DFT results

Formula & Space group & Case & Theory & Remark & Result & observed \\
\hline
Co1 Fe1 Ni6 & P4/mmm, #123 & - & DFT-PBEsol & - & magnetization M 1.04 μB per atom & - \\
Cu4 Mg1 P2 & R$\bar{3}$m, #166 & - & DFT-HSE06 & - & theoretical band-gap energy 0.00 eV & - \\
Al3 Mo2 & I4/mmm, #139 & -2.4% biaxial strain in the (001) plane & HISS & - & cell volume per atom 14.6 Å³ per atom & - \\
MgZn2 & C2/c & +1% biaxial strain in the (001) plane & DFT-r2SCAN & - & a-axis length 8.560 Å; unit-cell edge length b 4.791 Å; length of lattice vector c 5.753 Å; calculated density 5.214 g/cm³; average nearest-neighbour interatomic distance 2.727 Å; shortest Zn–neighbor distance in the first coordination shell 2.689 Å & unstrained MgZn2 (η', distorted Ni2In (B8_2) type, P21/m): density = 4.34 g/cm³ (density from lattice constants, precipitate in Al-Zn-Mg alloy, electron diffraction) \\
NaAlSiS4 & I-4 & - & PBEsol+D3(BJ) & doubtful & hole effective mass m$_{h}$* harmonically averaged over directions 1.834 m0 & - \\
Hf4 La1 O14 Y3 & R$\bar{3}$m, #166 & - & DFT-PBEsol & - & electron effective mass m* 0.65 m0 & - \\
Cu2 Mn1 S3 Se1 Si1 & Cm, #8 & at 5 GPa & DFT-HSE06 & - & a-axis length 7.596 Å; unit-cell edge length b 7.578 Å; length of lattice vector c 6.336 Å; calculated density 4.351 g/cm³; average nearest-neighbour interatomic distance 2.203 Å; shortest Se–neighbor distance in the first coordination shell 2.243 Å & - \\
Al2 B1 Ga1 N4 & Imm2, #44 & - & DFT-PBEsol & - & hole effective mass m$_{h}$* harmonically averaged over directions 1.354 m0 & - \\
Hf1 Pd1 Sb1 & P$\bar{6}$2m, #189 & -0.5% biaxial strain in the (0001) plane & BLYP & - & density of states N(E) averaged over approximately E$_{F}$ ± 0.2 eV 0.771 states/eV per atom & - \\
C8H18N2Te4 & C2/m & -0.75% biaxial strain in the (100) plane & rVV10 & - & electron effective mass m* 1.23 m0 & - \\
Zr3TaSb2As2 & P-6m2 & - & DFT-r2SCAN & - & cell volume per atom 21.7 Å³ per atom & - \\
Al3 As2 In4 P5 & R3m, #160 & +2% uniaxial strain along [11-20] & DFT-r2SCAN & - & cell volume per atom 24.3 Å³ per atom & - \\
V3Te2Se2 & C2/m & no spin & DFT-r2SCAN & - & cell volume per atom 19.7 Å³ per atom & - \\
ordered HfCuSn$_{0.5}$Si$_{0.5}$As & P$\bar{4}$m2, #115 & - & DFT-PBEsol & - & cell volume per atom 16.5 Å³ per atom & - \\
Al4 Co7 Sn1 & P$\bar{3}$m1, #164 & - & DFT-PBEsol & - & cell volume per atom 12.0 Å³ per atom & - \\
ZnCuAl4O8 & F-43m & at 8 GPa & DFT-r2SCAN & - & cell volume per atom 9.1 Å³ per atom & - \\
C$_{8}$H$_{6}$N$_{2}$O$_{2}$Se$_{4}$ & P$\bar{1}$, #2 & - & r²SCAN+D3(BJ)-ATM & - & cell volume per atom 13.2 Å³ per atom & - \\
Ca1 Rh2 S6 & P$\bar{3}$1m, #162 & - & r²SCAN-L & doubtful: the average over energy may be far from the value at the Fermi level itself, and can even change the other way & density of states N(E) averaged over approximately E$_{F}$ ± 0.2 eV 0.462 states/eV per atom & - \\
Al1 Mg1 Nb1 Os1 & F$\bar{4}$3m, #216 & - & PET-OMat-S (machine-learned potential) & - & polycrystalline longitudinal elastic wave velocity v$_{l}$ 5.538 km/s; isotropic aggregate V$_{S}$ 2.913 km/s; Debye temperature Θ$_{D}$ from the average sound velocity 386.3 K & - \\
Al3 Co2 Cu1 & I4/mmm, #139 & +4.5% shear strain between [100] and [001] & EAM (force field) & - & E(ε) − E(0) 5.507 meV per atom; tangential stress 2.973 GPa & - \\
B1 O2 Se1 Y1 & Cmc2$_{1}$, #36 & -1.2% uniaxial strain along [010] & AM05 & - & E(ε) − E(0) 0.541 meV per atom; tension-positive uniaxial stress -0.750 GPa & - \\
21H-SiC & P3m1 & - & DD-r²SCANH & - & theoretical smallest valence-to-conduction band gap at the same k-point 4.084 eV & SiC (cubic, F-43m): smallest direct gap = 6.0 eV (300 K) \\
S2 Si1 & P6$_{3}$22, #182 & - & WC & - & theoretical band-gap energy 1.43 eV & - \\
wurtzite-derived Zn$_{2}$PN$_{3}$ & - & -2.4% uniaxial strain along [100] & DFT-r2SCAN & - & cell volume per atom 10.3 Å³ per atom & - \\